Formula & System & Functional & Remark & Result \\
\hline
wurtzite GaN with Ge on 6.25% of the cation sites and compensating vacancies on 2.08% of the cation sites & stress-free, one quasi-random Ga44Ge3N48 cell & DFT-PBEsol & the same calculation in HSE06 missed its lab check & calculated band gap (counting any defect levels) 0.7 eV \\
wurtzite AlN co-doped with Hf on 2.08% of cation sites and C on 2.08% of anion sites & zero external stress, random alloy modelled by one Al$_{47}$HfCN$_{47}$ SQS, no domain walls & DFT (LDA) & not checked against measurements & piezoelectric constant e33 1.88 C/m²; piezoelectric constant e31 -0.71 C/m²; piezoelectric constant e15 -0.34 C/m²; piezoelectric constant e31,f of a clamped film -1.31 C/m² \\
the reactant complex of the gas-phase protolysis Pt(CH3)2(cod) + HCl → Pt(CH3)(cod)Cl + CH4 & singlet; cod: 1,5-cyclooctadiene & PW6B95-D3(BJ)//ωB97X-D3(BJ) & not checked against measurements & enthalpy at 298 K relative to the separated reactants -26.6 kJ/mol \\
an interstitial N2 molecule in amorphous In-Ga-Zn oxide (In:Ga:Zn = 1:2:1) & charge 0, as an N2 molecule, with N bonded to no metal, and N bonded to no metal & DFT-r2SCAN & a learned potential made the glass & N-N bond length 1.096 Å; highest harmonic wavenumber of the defect's atoms, with the host held 2372 cm-1; mean Bader charge of that N -0.04 e \\
a 4-atom Au cluster on monolayer WSe2 & lowest flat-lying form & r2SCAN+rVV10 & - & shortest Au-Au distance within the cluster 2.66 Å; shortest distance to a surface Se atom 2.55 Å; net Bader charge on the cluster -0.16 e; net Hirshfeld spin moment on the cluster 0.0 μB; adhesion energy against the free cluster frozen in this shape (positive if bound) 1.58 eV \\
gaseous TiCl2(NMe2) & name: dichloro(dimethylamido)titanium & ωB97M-V//ωB97X-D3(BJ) & not checked against measurements; unsure, as CCSD(T) disagrees & vertical ionization energy 7.96 eV \\
sandwich of non-crystalline Al$_{2}$O$_{3}$ between molybdenum (110) slabs enriched in oxygen by 6.2 atoms per nm² & Mo on Al's site (1.9 Å into the amorphous Al2O3 from the electrode's outer plane; nearest its centre are Mo at 0.0 Å, O at 2.0 Å and O at 2.1 Å) in a stack & PBEsol on r2SCAN geometries & atoms' shifts narrowly missed their lab check; one small model of the interface; the stack has a lower, rebuilt form; includes a wider rearrangement of the stack & initial-state O 1s binding-energy shift caused by the defect (one atom 2.0 Å from the defect's centre) -0.21 eV; initial-state O 1s binding-energy shift caused by the defect (one atom 2.1 Å from the defect's centre, the lower in value of 2 sorts there) -0.18 eV; initial-state O 1s binding-energy shift caused by the defect (one atom 2.1 Å from the defect's centre, the higher in value of 2 sorts there) 0.35 eV; initial-state O 1s binding-energy shift caused by the defect (one atom 2.2 Å from the defect's centre) -0.32 eV; initial-state Mo 3d binding-energy shift caused by the defect (one atom 2.5 Å from the defect's centre) -0.41 eV; initial-state Mo 3d binding-energy shift caused by the defect (one atom 2.7 Å from the defect's centre) -0.29 eV \\
amorphous SiO$_{2}$ with 4.1 OH per 100 Å² of surface & tetrakis(tert-butoxo)hafnium adsorbed on a full inhibitor layer of butylphosphonic acid (bound by BuPO3H2 + OH* → PC4H10O3* + H2O; 3.4 per nm²), less one molecule per cell,, 1.45 nm² periodic slab model & HSE06-D3(BJ)//r2SCAN+rVV10 & not checked against measurements; one patch of a glass that a learned potential made; the slab has a lower form & molecular adsorption energy (negative if bound) -1.07 eV \\